Calculated properties

Crystal	Symmetry	Method	Remark	Result	measured
RbNiCrCl₆	P312	hybrid DFT (HSE06)	-	theoretical E_g^dir 4.16 eV	-
C11H12O5	P-1	hybrid DFT (HSE06)	-	theoretical E_g^dir 5.36 eV; theoretical band gap including spin-orbit coupling 5.35 eV	-
CsKSnF₄	I4mm	r2SCAN+rVV10	-	theoretical E_g^dir 4.29 eV; theoretical band gap including spin-orbit coupling 4.00 eV	-
CaSn2O4	Imma	hybrid DFT (HSE06)	-	theoretical E_g^dir 2.70 eV; theoretical band gap including spin-orbit coupling 2.36 eV; theoretical spin-orbit-corrected direct band-gap energy 2.69 eV	-
In₂Te₃	I4₁md	hybrid DFT (HSE06)	-	theoretical E_g^dir 2.04 eV; theoretical band gap including spin-orbit coupling 1.66 eV; theoretical spin-orbit-corrected direct band-gap energy 1.75 eV	In2Te3 (F-43m): smallest direct gap 1.14 eV (298 K), band gap 1.04 eV (298 K, indirect)
alpha-quartz-type GaAsO₄	P3₁21	hybrid DFT (HSE06)	-	theoretical E_g^dir 5.49 eV; theoretical band gap including spin-orbit coupling 5.41 eV	-
Sb2(SO4)3	P21/c	DFT (r2SCAN)	-	theoretical E_g^dir 4.77 eV; theoretical band gap including spin-orbit coupling 4.61 eV	-
NaCd₂ScF₈	Cmmm	DFT (r2SCAN)	-	theoretical E_g^dir 5.22 eV	-
AgPuI₄	P2/m	hybrid DFT (HSE06)	-	theoretical E_g^dir 2.22 eV	-
K2Pb2S3	I213	hybrid DFT (HSE06)	-	theoretical E_g^dir 2.27 eV; theoretical band gap including spin-orbit coupling 1.49 eV; theoretical spin-orbit-corrected direct band-gap energy 1.56 eV	-
Ca₆AsP₂I₃	C2/m	hybrid DFT (HSE06)	-	theoretical E_g^dir 2.62 eV; theoretical band gap including spin-orbit coupling 2.23 eV; theoretical spin-orbit-corrected direct band-gap energy 2.59 eV	-
LiYMo₂O₈	P1̄	GW (G0W0 from r2SCAN)	-	theoretical E_g^dir 5.53 eV; quasiparticle renormalization factor Z at the VBM 0.75; CBM quasiparticle weight Z 0.78; theoretical band gap including spin-orbit coupling 5.48 eV; theoretical spin-orbit-corrected direct band-gap energy 5.53 eV	-
Ag₆MgF₈	R3̄	hybrid DFT (HSE06)	-	theoretical E_g^dir 2.49 eV; theoretical band gap including spin-orbit coupling 2.28 eV	-
RbMn₂PuBr₈	P3̄	r2SCAN+U+rVV10	-	theoretical E_g^dir 1.02 eV; theoretical band gap including spin-orbit coupling 0.91 eV	-
SmPS4	I41/acd	hybrid DFT (HSE06)	4f levels left out	theoretical E_g^dir 3.28 eV	-
Li6Pd2O7	P-1	hybrid DFT (HSE06)	-	theoretical E_g^dir 2.62 eV; theoretical band gap including spin-orbit coupling 2.44 eV	-
K₂ThGeTe₄	P2/m	hybrid DFT (HSE06)	-	theoretical E_g^dir 1.92 eV; theoretical band gap including spin-orbit coupling 1.64 eV; theoretical spin-orbit-corrected direct band-gap energy 1.80 eV	-
CaHClF₂	P2₁/m	hybrid DFT (HSE06)	-	theoretical E_g^dir 7.25 eV; theoretical band gap including spin-orbit coupling 7.21 eV	-
PrMoO₄	C2/c	hybrid DFT (HSE06)	4f levels left out	theoretical E_g^dir 1.37 eV	-
SrAgVO₄	P2₁/m	hybrid DFT (HSE06)	-	theoretical E_g^dir 4.03 eV; theoretical band gap including spin-orbit coupling 4.00 eV	-
LaBiO₃	C2/c	hybrid DFT (HSE06)	-	theoretical E_g^dir 4.31 eV; theoretical band gap including spin-orbit coupling 4.18 eV; theoretical spin-orbit-corrected direct band-gap energy 4.18 eV	-
C10H18N2O3	P21	hybrid DFT (HSE06)	-	theoretical E_g^dir 6.45 eV; theoretical band gap including spin-orbit coupling 6.45 eV	-
BaCd₂SbP	P3m1	hybrid DFT (HSE06)	-	theoretical E_g^dir 0.30 eV; theoretical band gap including spin-orbit coupling 0.09 eV; theoretical spin-orbit-corrected direct band-gap energy 0.09 eV	-
KPt₂Te₃	R3̄m	hybrid DFT (HSE06)	-	theoretical E_g^dir 0.86 eV; theoretical band gap including spin-orbit coupling 0.69 eV; theoretical spin-orbit-corrected direct band-gap energy 0.69 eV	-
KSr₂GaO₄	Cmcm	hybrid DFT (HSE06)	-	theoretical E_g^dir 3.94 eV; theoretical band gap including spin-orbit coupling 3.86 eV	-
LiCePo₂	R3̄m	hybrid DFT (HSE06)	-	theoretical E_g^dir 1.37 eV	-
Yb(O2)F2	C2/m	hybrid DFT (HSE06)	-	theoretical E_g^dir 2.56 eV	-
Rb2NaLiTe2	Ibam	hybrid DFT (HSE06)	-	theoretical E_g^dir 3.02 eV; theoretical band gap including spin-orbit coupling 2.72 eV; theoretical spin-orbit-corrected direct band-gap energy 2.75 eV	-
CoSbF5	C2/c	hybrid DFT (HSE06)	-	theoretical E_g^dir 4.67 eV; theoretical band gap including spin-orbit coupling 4.61 eV	-
Cs₂TlAl₃F₁₂	R3̄m	hybrid DFT (HSE06)	-	theoretical E_g^dir 6.99 eV; theoretical band gap including spin-orbit coupling 6.43 eV; theoretical spin-orbit-corrected direct band-gap energy 6.49 eV	-
BaRuTaO₆	P312	hybrid DFT (HSE06)	-	theoretical E_g^dir 2.87 eV	-
BaAgSb	I41md	hybrid DFT (HSE06)	-	theoretical E_g^dir 0.81 eV; theoretical band gap including spin-orbit coupling 0.68 eV; theoretical spin-orbit-corrected direct band-gap energy 0.79 eV	-